DFT results

Calculations on a sheet of WMoSe4 (+3% biaxial strain in its plane) with Stillinger-Weber (force field) yield a strain-induced change in total energy of 23.91 meV atom⁻¹ and a mean normal membrane stress (tension positive) of 3.830 N/m.

Calculations on ordered Ge$_{0.0625}$Si$_{0.9375}$ (#156) with PBEsol yield a volume per atom of 20.2 Å³/atom.